rhombohedral Ba<sub>2</sub>PtCu (R3m), under biaxial strain of -2.25% in the (0001) plane by HSE06 hybrid DFT → calculated bandgap 0.00 eV
triclinic Co<sub>2</sub>Cu<sub>2</sub>Ni (P-1) by DFT (PBEsol) → calculated bandgap 0.00 eV
rhombohedral IrBO<sub>3</sub> (R-3c) by DD-r2SCANH → calculated bandgap 3.48 eV
rhombohedral Cu<sub>3</sub>Se<sub>2</sub> (R32), at 16 GPa by HSE06 hybrid DFT → calculated bandgap 0.00 eV